DFT results

Q: What does r2SCAN meta-GGA give for monoclinic CrTaSi4 in C2/m, No. 12?
A: The magnetization M is 0.00 μB per atom.

Task: estimate the r2SCAN meta-GGA result for orthorhombic CuIrBa2 in Amm2, No. 38.
Answer: shortest Ir–Cu bond length 2.46 Å, shortest Ba–Ir bond length 3.05 Å and shortest Ba–Cu bond length 3.09 Å

Task: estimate the r2SCAN meta-GGA result for monoclinic Na3PrB2O6 in P2_1/c, No. 14.
Answer: ΔH_f -2.64 eV per atom

Task: estimate the r2SCAN meta-GGA result for Mg2Co5InB2 in P4/mbm.
Answer: largest on-site spin moment (sphere-integrated) 0.66 Bohr magnetons, mean spin-splitting energy over the uppermost 1 eV of the occupied bands 0.018 eV, average spin splitting within 1 eV above the conduction band minimum 0.042 eV, maximum current spin polarization 36 % and energy of the lowest competing magnetic order relative to the lowest altermagnetic order 0.0 meV per magnetic atom

Q: What does r2SCAN meta-GGA give for hexagonal Ta4CrS8 in P6_3/mmc, No. 194?
A: The mean atomic volume is 17.9 A^3/atom.

Q: What does r²SCAN+rVV10 give for PbAs4Te7 in P-3m1?
A: The mean atomic volume is 29.0 A^3/atom.

Q: What does r2SCAN meta-GGA give for SrEu2(PO4)2 in R-3m?
A: The magnetization M is 1.08 μB per atom.

Task: estimate the r²SCAN+rVV10 result for tetragonal Ba4SbTe2 in I4_1/amd, No. 141.
Answer: electron occupation of the 5s subshell per tellurium atom 1.9, centre of gravity of the occupied Te 5s states with respect to the Fermi energy -11.55 eV, electron occupation of the 5p subshell per tellurium atom 5.4 and centre of gravity of the occupied Te 5p states with respect to the Fermi energy -3.34 eV

Q: What does r2SCAN meta-GGA give for Mn2SbAs in P-6m2?
A: The electron occupation of the 3d subshell per manganese atom is 5.5, the centre of gravity of the occupied Mn 3d states with respect to the Fermi energy is -3.49 eV, the electron occupation of the 5s subshell per antimony atom is 1.8, the centre of gravity of the occupied Sb 5s states with respect to the Fermi energy is -9.84 eV, the electron occupation of the 5p subshell per antimony atom is 3.8 and the centre of gravity of the occupied Sb 5p states with respect to the Fermi energy is -3.38 eV.

Q: What does r2SCAN meta-GGA give for orthorhombic Y2CaO4 in Cmcm, No. 63?
A: The mean Bader charge on calcium atoms is 1.58 e, the mean Bader charge on yttrium atoms is 2.17 e and the mean Bader charge on oxygen atoms is -1.48 e.

Task: estimate the r²SCAN+rVV10 result for tetragonal PbLa2Se in I4_1/amd, No. 141.
Answer: mean atomic volume 32.3 A^3/atom

Q: What does r2SCAN meta-GGA give for tetragonal AgCuPt in I4mm, No. 107?
A: The electron occupation of the 5d subshell per platinum atom is 9.2, the centre of gravity of the occupied Pt 5d states with respect to the Fermi energy is -2.80 eV, the electron occupation of the 3d subshell per copper atom is 9.8, the centre of gravity of the occupied Cu 3d states with respect to the Fermi energy is -2.42 eV, the electron occupation of the 4d subshell per silver atom is 9.8 and the centre of gravity of the occupied Ag 4d states with respect to the Fermi energy is -4.74 eV.